Formula, Symmetry, System, Method, Remark, Result
β-Ga2O3, C2/m, "Be on Ga's site next to Mg on Ga's site, charge -1, spin 1/2, on the Ga site with 4 O at a mean 1.84 Å and the Ga site with 6 O at a mean 2.00 Å, about C1 symmetry", r²SCAN on HSE06 geometries, -, spin population summed over all Be atoms -0.01 electrons; spin population summed over all Ga atoms -0.01 electrons; spin population summed over all Mg atoms 0.00 electrons; spin population summed over all O atoms 1.03 electrons
third transition state in the aqueous cleavage of the Si-O bond of Si(OH)3-OGa(OH)2(H2O) (a cluster model of a silicate of Ga) by acid hydrolysis with H3O⁺, -, "3 further explicit waters, etchant at 1 mol/L, associative path; at this point: Si-O breaks", ωB97M-V/SMD//B3LYP-D4, -, Si-O WBO (bond to leaving group) 0.19
β-Si3N4(0001) with 6.0 NH2/nm² and 6.0 NH/nm², -, "band of the symmetric N-H stretch of weakly hydrogen-bonded NH2 bonded to Si (one mode per cell) at the reacting site after the step N-H* + N-HfCl3* → (N)2HfCl2* + HCl (earlier: HfCl4 binds at N-H and loses Cl as HCl), 1.5 nm² surface cell", r²SCAN+rVV10, such values missed their lab check in r2SCAN+rVV10; the product may have lower forms, ν̃_harm 3551 cm⁻¹; ω_harm (D in place of H) 2569 cm⁻¹
amorphous Ga-Zn mixed oxide with a molar Ga-to-Zn ratio of 1:1, -, "O atom (bonded to 1 Ga and 3 Zn; 3.96 Å from the defect) at an O vacancy holding one H (charge -1; as H on metal; the missing O was bonded to 2 Ga and 1 Zn; nearest metals Ga at 1.8 Å, Ga at 1.8 Å, Zn at 2.4 Å, Zn at 3.0 Å and Zn at 3.3 Å)", HSE06 on r²SCAN geometries, such values missed their lab check; a learned potential made the glass; metals trap two of the electrons, ¹⁷O quadrupole coupling constant (C_Q) 2.65 MHz
amorphous InGaZnO4 surface model (OH coverage = 6.9 nm⁻²), -, "band of the C-C stretch of CH3 bonded to C (mixed with the rock of CH3 bonded to C; antisymmetric N-C stretch of CH2 bonded to C and N; the higher in wavenumber of 2 such; one mode per cell) at the reacting site before the step O-SiH2(NEt2)* + H2O → O-SiH2(OH)* + HNEt2 (earlier: SiH2(NEt2)2 binds at O-H and loses NEt2 as HNEt2), 1.2 nm² surface cell", r²SCAN+rVV10, "such values missed their lab check in r2SCAN+rVV10; one small patch, and a learned potential made the glass", ν̃_harm 1071 cm⁻¹
clean rutile TiO2(110), -, "ordered monolayer of the amine C10H6F17N (R-NH2 → RNH2*, R = 1H,1H,2H,2H-perfluorodecyl), molecular coverage 3.49 nm⁻², 2 per periodic cell", r²SCAN+rVV10 on rev-vdW-DF2 geometries, this kind of calculation missed its lab check; sensitive to the slab's thickness; such changes were mostly too negative, coating-induced work function change Δφ from the vacuum level shift under flat-band conditions -0.77 eV
Ag segregant at the coincidence interface between Rh(111) and β-Si3N4(0001), -, "one solute atom per 1.56 nm², with Si3N4 strained 2% and 2% to fit a 25:3 surface-cell match at 30° rotation", r2SCAN meta-GGA, "this method missed its lab check; an idealized interface, with no sites tried inside the Si3N4; the host has moments that may be an artifact; the fracture surfaces are metastable; includes a transfer of charge that parted faces wouldn't have", "effect of solute on work of separation, per solute atom, Rice-Wang (positive = cohesion-enhancing, negative = embrittling), Si3N4-side fracture surface carrying the solute 0.50 eV; change in work of separation per unit area, solute on the Si3N4 fracture surface 0.05 J/m²"
"hydroxylated α-cristobalite SiO2(101) (single silanols, 4.9 OH/nm²)", -, "band of the Mo-O stretch of OH bonded to Mo (mixed with the motion of the slab's own bonds; one mode per cell) at the reacting site after the step O-MoCl3(OH)* + H2O → O-MoCl2(OH)2* + HCl (earlier: MoCl5 binds at O-H and loses Cl as HCl, then H2O replaces the grafted group's Cl with OH, releasing HCl), 1.6 nm² surface cell", rev-vdW-DF2, "not checked against measurements; the product may have lower forms; less sure, as it couples to atoms that were held", IR intensity per cell with the field normal to the surface 4.0 km/mol
one Hf atom on free-standing monolayer 1H-WSe2 with two neighbouring empty Se columns, -, "where it lands, in a periodic sheet of 77 atoms", HSE06+rVV10 on r²SCAN+rVV10 geometries, -, "E_HOMO − E_vac (atom side) -5.15 eV; absolute LUMO level on the vacuum scale, atom side -3.99 eV"
rhombohedral YOF, R-3m, Ni in an interstitial position (Ni_i), G0W0 from r²SCAN + r²SCAN relaxation energies, a lower state may be missing; less sure for a partly filled d or f shell; an unsure finite-size correction; the carriers may be the host's own; a charge may not be stable; the host's gap may be too narrow; not converged with the cell's size; not checked against measurements, (4+/3+) level relative to the valence band maximum 0.76 eV
the aqueous cleavage of the W-O bond of WO2(OH)-OWO2OH (a cluster model of WO3) by NH3, -, "3 further explicit waters, etchant at 1 mol/L, a path on which the metal first binds the new group", LC-ωPBE-D3(BJ)/SMD//B3LYP-D4, "this method missed its lab check; the change with temperature is unreliable; the metal has fewer neighbors than in many solids, so may react far more easily than its film; the metal may hold too few waters; ωB97M-V's barriers on metals are below measured ones; forms with a further bridge, which can be much lower, were left out", log10 of the reaction rate per bond in 1/s from the Eyring equation at 80 °C with 1 M etchant 4.3
amorphous In-Ga oxide (In:Ga = 2:1), -, "O atom (bonded to 3 In and 1 Ga; 3.65 Å from the defect) at an O vacancy holding one H (charge +1; as H on metal; the missing O was bonded to 4 In; nearest metals In at 2.0 Å, In at 2.3 Å, In at 2.4 Å, In at 2.5 Å and In at 3.3 Å)", HSE06 on r²SCAN geometries, such values missed their lab check; a learned potential made the glass; includes a lasting rearrangement of the glass, ¹⁷O quadrupole coupling constant (C_Q) -2.59 MHz
"Cl-modified α-Al2O3(0001) (O → 2 Cl, 2.9 nm⁻², from the bare surface)", -, "recoil ejection of AlCl from the surface, kick along the outward normal to the group fragment of 1 Al and 1 Cl as a whole with ligands that it shared with its neighbours, which has 3 Al-O and 1 Cl-Al bonds to the surface and whose Al lies 2.31 Å below the highest atom, 1.37 nm² cell at 0 K", r²SCAN molecular dynamics, not checked against measurements, outward kinetic energy left to the fragment of 1 Al and 1 Cl once it has escaped (estimated after a recoil of 23.86 eV) 6.78 eV; outward kinetic energy left to the fragment of 1 Al and 1 Cl once it has escaped (estimated after a recoil of 26.68 eV) 10.64 eV
interstitial O at the coincidence interface of B20 CoSi(001) with O-terminated α-quartz SiO2(0001), -, "one solute atom per 1.54 nm², with SiO2 strained 2.9% and 1.8% to fit a 8:7 surface-cell match at 0° rotation", RPBE, "not checked against measurements; an idealized interface, with no sites tried inside the SiO2; the partner has distorted; the host has moments that may be an artifact; the interface was relaxed in a higher electronic state", "segregation energy at the most stable site, relative to an interstitial site in bulk CoSi (negative = favourable) -4.24 eV"
RhAl, Pm-3m, "Ca diffusion by exchange with a vacancy, on the Rh sublattice, in a pair with one Rh vacancy", r2SCAN meta-GGA, -, "Q_Bader(Ca), lowest-energy state 1.08 e; m_Ca, lowest-energy state 0 μB; ΔV_rel (ground state) 8.7 Å³; d_min(Ca-Al) in the lowest-energy configuration 2.73 Å; d_min(Ca-Rh) in the lowest-energy configuration 2.96 Å"
gas-phase dissociative ionization e⁻ + NMe2Pr → nPr + NMe2⁺ (rearranged) + 2 e⁻, -, "parent molecule: N,N-dimethylpropylamine", ωB97M-V//ωB97X-D3(BJ), -, thermodynamic threshold energy at 0 K 9.03 eV
CH3CH(CH3)OH adsorbed on the Ir(111) surface precovered with 2.9 × 10^14 CH2CHCH2/cm², -, supercell area of 1.03 nm², RPBE//rev-vdW-DF2, "the same calculation in rev-vdW-DF2 missed its lab check on clean surfaces; the layer rearranges into a higher form than its reference, and a lower one may exist", adsorption energy E_ads (negative = bound) 0.94 eV; ΔE_ads relative to the clean surface (positive = weaker adsorption) 0.91 eV
AlN, -, "defect pair of a Mg substitutional on Al and a B substitutional on Al (Mg_Al–B_Al), charge +1, spin 1, about Cs symmetry, nucleus: Mg with 4 N at 1.99 to 2.35 Å, part of the defect, 2.88 Å from the atom with the most spin", DD-PBE0 on HSE06 geometries, -, magnesium-25 quadrupole coupling constant eQV_zz/h 23.2 MHz; net spin within the atom's Voronoi cell 0.021 electrons
Nb2O5 in non-crystalline form, -, "reaction Nb-O + H2 → Nb-H + H-O of one molecule with one Nb-O bond, site selected as typical, Nb–O distance 2 Å, first shell of 6 O for the attacked Nb and 2 Nb for the leaving O, Nb–O–Nb = 163°", r²SCAN+rVV10, this method missed its lab check on reaction energies; a learned potential made the glass; other bonds change too; the search is unsure in glasses with a metal; reducing the cations instead may be far more favourable; the attacked bond doesn't fully break, G(products) − G(reactants) at 25 °C with each gas at 1 bar 1.70 eV; G(products) − G(reactants) at 400 °C with each gas at 1 bar 2.20 eV; G(products) − G(reactants) at 900 °C with each gas at 1 bar 2.86 eV
amorphous In-Ga-Zn oxide (In:Ga:Zn = 1:4:1), -, "O atom (bonded to 1 Ga and 2 Zn; 2.83 Å from the defect) at interstitial H (charge -1; as a hydroxyl; nearest metals Zn at 2.4 Å, Ga at 2.5 Å, Zn at 2.6 Å, Ga at 2.6 Å and In at 3.1 Å)", r2SCAN meta-GGA, "not checked against measurements; a learned potential made the glass; metals trap two of the electrons, and in HSE06 such forms are almost never as stable as charge +1; includes a lasting rearrangement of the glass; without the cell's charged background, about 0.2 eV higher per unit of positive charge; with the core hole its sign may differ", initial-state oxygen 1s core-electron binding energy minus its mean value in the film without defects -0.50 eV; change in the atom's initial-state O 1s binding energy on introducing the defect -0.06 eV
"freestanding ZrO2 membrane with (001) faces and 8 cation layers, derived from the polar oIII polymorph (Pca2_1)", -, "polar c axis, bare surfaces, positive and negative faces defined by the polarization before relaxation", r²SCAN+rVV10, "this method missed its lab check; the film left that phase as it relaxed, and what it became depends on the search", "cation interlayer relaxation Δd_7,8 vs. bulk (counted from the P+ surface) 4.5 %"
orthorhombic Pmc2₁ MgZnO2 with Sb at 1.3×10²¹ cm⁻³ on 6.25% of Zn sites, -, "chemically ordered alloy, neutral supercell dopants, host r2SCAN lattice constants, m site symmetry, SOC neglected", r2SCAN meta-GGA, "the same calculation in HSE06 missed its lab check; another form is close in energy, and other methods may prefer it; the Fermi level is uncertain", EF relative to the VB edge 3.703 eV; increase in the optical absorption threshold energy 1.058 eV
splitting of Ta(CH3O)4* into Ta(CH3O)3* and CH3O* on the aluminum-terminated (110) face of Al3Ta already carrying 10.8 adsorbed oxygen atoms per square nanometer, -, supercell area of 1.4 nm², RPBE//rev-vdW-DF2, "the surface itself rearranges; the layer rearranges into a lower form than its reference; the layer has a lower arrangement that the search missed; the barrier may be too high, as the path starts above the reactants' lowest state; the saddle has no imaginary mode on a rigid slab; counts from the reactant's rearranged layer; the barrier may be too low, as DFT didn't follow the whole path", activation energy (Ea) relative to the adsorbed reactant state 0.90 eV
amorphous In-Ga-Zn-O (In:Ga:Zn = 1:3:6), -, "21 Ga atoms, quenched, defect-free, sample ID 5", LAK on r²SCAN geometries, such values missed their lab check; a learned potential made the glass, average magnitude of the ⁷¹Ga quadrupole coupling constant C_Q over all Ga atoms 15.9 MHz; ⁷¹Ga QCC C_Q (mean magnitude over the 15 atoms with oxygen coordination number 4) 14.7 MHz; ⁷¹Ga QCC C_Q (mean magnitude over the 6 atoms with oxygen coordination number 5) 18.7 MHz
W substituting for Ti at the coincidence interface of C54 TiSi2(001) with two sheets of graphene, -, "one solute atom per 0.59 nm², matched at 1:4 surface cells, rotated by 0.1°, graphene strained by -2.8% and -3.4%, with a the shortest axis and c the longest", r²SCAN+rVV10, "not checked against measurements; an idealized interface, with no sites tried inside the graphene; the fracture surfaces are metastable", "E_seg^FS, substitutional solute from bulk TiSi2 to the TiSi2 fracture surface (negative = bound) 0.08 eV"
"In/W co-substituted rutile TiO2 (2 In and 1 W per 16 f.u., each replacing one Ti)", -, "lowest in energy of the arrangements tried, cell shape and volume relaxed, space group P1", r²SCAN+rVV10, not checked against measurements; the rutile cell can't hold a distortion that may lower it, O weight at the valence band maximum (VBM) 0.98; titanium character of the conduction-band-edge states 0.72; tungsten character of the conduction-band-edge states 0.14; oxygen character of the conduction-band-edge states 0.12
"IrCl(CO)3* → Ir(CO)3* + Cl* elementary reaction on Si-terminated IrSi ((011) facet, axes b < a < c) with an I precoverage of 7.6 per nm²", -, supercell area of 1.57 nm², harmonic transition-state theory on r²SCAN+rVV10//rev-vdW-DF2, "the same calculation in rev-vdW-DF2 missed its lab check on clean surfaces' barriers; the saddle has no imaginary mode on a rigid slab; the layer rearranges into a higher form than its reference, and a lower one may exist; may be too fast, as any rise to the separated fragments isn't counted", "log₁₀ of the forward rate constant kf (s⁻¹) at 200 °C -13.0; log₁₀ of the forward rate constant kf (s⁻¹) at 300 °C -8.9; log₁₀ of the forward rate constant kf (s⁻¹) at 400 °C -6.1; log10 γ (reaction probability per gas-phase collision with the surface, no blocking by the layer, 300 °C) -20.4"
"reactant complex (RC) for Al(C2H5)3 + CH3C(O)OH → Al(CH3C(O)O)(C2H5)2 + C2H6 (protolysis, gas phase)", -, multiplicity: singlet, ωB97M-V//ωB97X-D3(BJ), not checked against measurements, relative enthalpy ΔH at 298 K (isolated reactants taken as zero) -92.9 kJ mol⁻¹
additional nickel atom in an amorphous SiBCN matrix containing 8% hydrogen, -, "defect charge -1, EF at mid-gap, mean over cells (lowest-energy site in each)", DD-PBE0 on r²SCAN geometries, not checked against measurements; the glass is a bond-switching model; the guest binds to a flaw of the glass in some cells; the glass settled further in some cells, formation energy with μ_Ni set to the energy of an isolated Ni atom -2.45 eV
"initially bare tetragonal SrTiO3(001), TiO2-ended, after adsorbing 14.9 HCl per nm²", -, 1.21 nm² cell, r²SCAN+rVV10, "a rebuilt layer, which a real surface needn't reach; from a provisional projection", "mean ICOHP of the intact back bonds to Sr, Ti before the modification (surface O bonded to 1 H of the added atoms) -1.79 eV; mean ICOHP of the intact back bonds to Sr, Ti after the modification (surface O bonded to 1 H of the added atoms) -1.68 eV"
"thermal ALD of NiSi on Ni/Si-terminated NiSi(111) from NiCp2, then SiH4", -, "doses: 10 Pa for 2 s then 100 Pa for 10 s, with 5 s purges", a mean-field microkinetic model on rev-vdW-DF2 (worse than guessing on published processes), "this model missed its lab check; the model has no sink for the precursor's carbon, so any that stays limits growth; no growth of NiSi; that may be false, as this functional puts deposition too far uphill", net growth per cycle (GPC) of Ni at 100 °C 0.00 atoms/nm²; net growth per cycle (GPC) of Si at 100 °C 0.00 atoms/nm²
P on Si's site with added H near the interface of SiO2 on Si0.75Ge0.25(001) strained to Si, -, "located in Si0.75Ge0.25, interface 1 at a distance of 3.5 Å", HSE06 hybrid DFT, one site in one model; the passivant doesn't stay bonded at the defect; not checked against measurements, defect passivation energy with a reservoir of H2 molecules and a mid-gap Fermi level in Si0.75Ge0.25 (negative for an exothermic reaction) 0.92 eV